DFT results

NiPtAgCuGa4 in Pmm2, #25, on the lattice of NiPtAgCuAl4 / SOGGA / calculated energy gap 0.00 eV
SiN2 in Pa-3, -1.2% biaxial strain in the (001) plane / optB86b-vdW / calculated energy gap 5.45 eV
Nb5Ge3 in I4/mcm / HSE12s / calculated energy gap 0.00 eV [expt.: band gap 0 eV (a metal, no gap)]
V2CSn in Ama2, #40 / PBEsol+DMFT / calculated energy gap 0.00 eV
TaV3Co4Ge4 in Cm, #8 / HSE06 / calculated energy gap 0.00 eV
WSiSe in P4/nmm / r²SCAN+rVV10 / calculated energy gap 0.00 eV
LaCuPb in P63mc / HSE06 / calculated energy gap 0.00 eV
NpBr3 in P6_3/m, #176, +0.8% biaxial strain in the (0001) plane / r²SCAN / calculated energy gap 1.35 eV